Simulation summary

r2SCAN gives cubic HfAuIn (space group F-43m, No. 216) an average volume per atom of 22.1 Å³/atom.